Computed values

crystal; space group; system; theory; remark; electron affinity [eV]
K2AgAuS2; C2/m; (010) surface, 12.6 Å film; TM; -; 2.53
SnGeO3; P2_1/c; two-dimensional structure, number of layers: 1; DFT-HSE06; -; 3.08
AuBa2Sb (110); Fm-3m; film thickness 14.3 Å; DFT-PBEsol; -; 2.65
SnPbSSe (10-10); R-3m; film thickness 6.0 Å; rMS-RPBEl; -; 3.90
In2PSb (010); Cm; film thickness 10.9 Å; DFT-HSE06; -; 3.80
Ba2SeTe (110); P4/mmm; film thickness 16.9 Å; DFT-r2SCAN; -; 2.41
PbScIO6 (11-20); P312; film thickness 10.7 Å; HSEsol; -; 4.56
ScTlGeCl6; P312; (11-20) surface, 6.7 Å film; DFT-HSE06; -; 3.00
ZrICl; C2/m; two-dimensional structure, 2L; revTPSS; -; 3.46
Al3GaP3As; -; slab model of the (11-20) surface, around 10 Å in thickness, indices relative to the ordered structure's axes, outermost As exchanged for Sb; DFT-HSE06; -; 3.69
ZnCu2Sr2O2Se2 (100); I4/mmm; film thickness 6.0 Å; DFT-HSE06; -; 2.86
Li2NbVSe4; P-6m2; (11-20) surface, 8.6 Å film; HSE12s; doubtful; 4.46